DFT results

RPBE//rev-vdW-DF2 run on the reaction SiHN(CH3)2* → SiN(CH3)2* + H* on Mo(110) (remark: not checked against measurements) finished: ΔE_rxn (species adsorbed separately) = -0.38 eV
RPBE//rev-vdW-DF2 run on scission of surface-bound CCHC(C)O into surface-bound CHC and CCO on Ru(10-11) (remark: not checked against measurements) finished: ΔE_rxn (species adsorbed separately) = -0.38 eV